First-principles data

clean GaP(001)-2×4 with mixed dimers, reaction InCH3(g) → InCH3* (adsorption of a growth species), simulation cell of area 2.36 nm² by RPBE//r2SCAN+rVV10 (remark: not checked against measurements; a bond of the slab itself opens) -> adsorption energy (negative if bound) -0.92 eV
nitrogen-doped HfO₂, monoclinic P21/c polymorph, 3.12% anion-site substitution, 1.56% of O sites vacant as compensation, lattice-matched to the (001) plane of the polar phase at +2% biaxial strain, in its own lowest-energy orientation, Hf₃₂O₆₁N₂ supercell by LDA (remark: not checked against measurements) -> shortest edge of the pseudocubic cell 5.079 Å, middle edge of the pseudocubic cell 5.079 Å, longest edge of the pseudocubic cell 5.282 Å
removal of one neutral SH fragment from the free Ta(SH)₂⁻ ion to leave Ta(SH)⁻ by ωB97M-V//ωB97X-D3(BJ) (remark: not checked against measurements; a ground state's spin is unsure) -> dissociation energy at 0 K 4.34 eV
aqueous cleavage of the Si-C bond of Si(OH)3-CH2SiH3 (a cluster model of SiC or SiCO) by HF with H3O⁺, 3 further explicit waters, etchant at 1 mol/L, its parts already together, dissociative path by PBE0-D3(BJ)/SMD//B3LYP-D4 (remark: this method missed its lab check) -> Gibbs energy barrier at 25 °C (largest rise from the reactants or any minimum reached first) 145.1 kJ/mol, log10 of the Eyring rate per bond in s⁻¹ (25 °C, 1 mol/L of preassociated etchant) -12.6
CH₃N(ads) → CH₂N(ads) + H(ads) on RhAl(110) with mixed Al/Rh termination by harmonic transition-state theory on r2SCAN+rVV10//rev-vdW-DF2 (remark: the same calculation in rev-vdW-DF2 missed its lab check on barriers) -> log10 of the forward rate constant in s⁻¹ (200 °C) 5.2, log10 of the forward rate constant in s⁻¹ (300 °C) 6.5, log10 of the forward rate constant in s⁻¹ (400 °C) 7.4, log10 of the backward rate constant in s⁻¹ (300 °C, per site at unit coverages) 5.3
AlN(101̄0) surface with each top-layer Al capped by one NH₂ and each top-layer N by one H, band of the bend of NH bonded to three Al (the highest in wavenumber of 4 such; one mode per cell) at the reacting site after the step N-H* + SiMe3(NMe2) → N-SiMe3* + HNMe2, simulation cell of 0.9 nm² by r2SCAN+rVV10 (remark: not checked against measurements; the product may have lower forms) -> infrared intensity (per cell, field normal to the surface) 0.0 km/mol
bare α-Al2O3(0001), etch step CH3Cl(g) → CH3 (on 1 O) + Cl (on 1 Al) (CH3Cl breaking its C-Cl bond), 1.37 nm² cell by ωB97M-V//r2SCAN+rVV10 (remark: not checked against measurements) -> adsorption energy before reaction (negative if bound) -0.93 eV, reaction energy (from the separated reactants to the product) -1.87 eV
SnF₄(001) surface, ligand transfer F* + Al(CH3)3 → CH3* + AlF(CH3)2, which hands CH3 to a top Sn atom (originally bonded to 6 F), cell area 1.65 nm² by r2SCAN+rVV10 (remark: not checked against measurements; its electronic state is in doubt) -> adsorption energy before reaction (negative if bound) -0.76 eV